Compound	Space group	Case	Functional	Calculated band-gap energy [eV]	measured
NeCs2SiF6	Fm-3m, #225	-	r2SCAN0	10.91	-
AlPO4	I-4, #82	-	an optimally tuned hybrid	10.49	AlPO4 (phase not stated): optical gap 8.1 eV
GaSeBr	Pnnm, #58	start: r²SCAN	GW (G₀W₀@r2SCAN)	3.91	-
La4IrBr5	C2/m, #12	-	hybrid DFT (HSE06)	0.00	-